Calculated properties

clean (110) facet of W, reaction Hf(NMe2)4 → C8H23HfN4* + H* (by C-H scission; Hf(NMe2)4 = tetrakis(dimethylamido)hafnium) at a full inhibitor layer of bis(dimethylamino)dimethylsilane (bound by SiMe2(NMe2)2 → SiC4H12N* + C2H6N*; 1.3 per nm²), less one molecule per cell,, surface cell area 1.48 nm² by r2SCAN+rVV10 → dTS(C–H), reacting atoms 1.48 Å, dTS(H–W), reacting atoms 1.82 Å, dTS(C–W), reacting atoms 2.37 Å